1. LuTeCl [Pmmn]: an independent-particle absorption spectrum (r2SCAN+D4, shifted to HSE06's gap) (remark: by direct transitions alone, 1.04 eV above the indirect gap) absorption onset (α = 1 μm⁻¹) 2.88 eV
2. In2Sn17 [C2]: r2SCAN+rVV10 with independent particles and HSE06's gap, where absorption reaches 1 per μm (remark: by direct transitions alone, 0.37 eV above the indirect gap) absorption onset (α = 1 μm⁻¹) 1.11 eV
3. CuWO2(AsO4) [Pnma]: r2SCAN with independent particles and HSE06's gap, where absorption reaches 1 per μm (remark: by direct transitions alone, 0.11 eV above the indirect gap) absorption onset (α = 1 μm⁻¹) 2.80 eV
4. SnO [P21/c]: r2SCAN with independent particles and optB86b-vdW's gap, where absorption reaches 1 per μm absorption onset (α = 1 μm⁻¹) 1.55 eV
5. Rb4Hg3Sn3F18 [P-3]: r2SCAN+rVV10 with independent particles and HSE06's gap, where absorption reaches 1 per μm (remark: by direct transitions alone, 0.12 eV above the indirect gap) absorption onset (α = 1 μm⁻¹) 3.23 eV
6. KGa2AsSe2 [P-4m2]: r2SCAN+rVV10 with independent particles and HSE06's gap, where absorption reaches 1 per μm absorption onset (α = 1 μm⁻¹) 1.82 eV
7. NbI5Cl6 [P-1]: r2SCAN+rVV10 with independent particles and HSE06's gap, where absorption reaches 1 per μm (remark: by direct transitions alone, 0.10 eV above the indirect gap) absorption onset (α = 1 μm⁻¹) 2.03 eV
8. AgCuGa2O4 [R-3m]: r2SCAN with independent particles and HSE06's gap, where absorption reaches 1 per μm (remark: by direct transitions alone, 2.30 eV above the indirect gap) absorption onset (α = 1 μm⁻¹) 3.95 eV
9. NaCdSb [Pnma]: r2SCAN+rVV10 with independent particles and HSE06's gap, where absorption reaches 1 per μm absorption onset (α = 1 μm⁻¹) 0.90 eV
10. Li2CaTeI2 [R3m]: r2SCAN+rVV10 with independent particles and HSE06's gap, where absorption reaches 1 per μm (remark: by direct transitions alone, 0.75 eV above the indirect gap) absorption onset (α = 1 μm⁻¹) 4.55 eV
11. AgMgF5 [C2/c], gap: G0W0, wavelength: 589, thickness: 500: r2SCAN with independent particles and G0W0's gap, where absorption reaches 1 per μm absorption onset (α = 1 μm⁻¹) 4.78 eV
12. Ge2TeSe [R3m]: r2SCAN with independent particles and G0W0's gap, where absorption reaches 1 per μm (remark: by direct transitions alone, 0.17 eV above the indirect gap) absorption onset (α = 1 μm⁻¹) 0.95 eV
13. GeSe [Cmc21]: r2SCAN+rVV10 with independent particles and HSE06's gap, where absorption reaches 1 per μm absorption onset (α = 1 μm⁻¹) 0.99 eV
14. Ca2ZnN2 [I4/mmm]: r2SCAN+rVV10 with independent particles and HSE06's gap, where absorption reaches 1 per μm (remark: by direct transitions alone, 0.98 eV above the indirect gap) absorption onset (α = 1 μm⁻¹) 2.61 eV
15. Cd(HCO2)(OH) [Pmn21], gap: HSE06, wavelength: 589, thickness: 500: r2SCAN with independent particles and HSE06's gap, where absorption reaches 1 per μm absorption onset (α = 1 μm⁻¹) 5.05 eV
16. LiMgN [R-3m], gap: HSE06, wavelength: 589, thickness: 500: r2SCAN with independent particles and HSE06's gap, where absorption reaches 1 per μm absorption onset (α = 1 μm⁻¹) 2.95 eV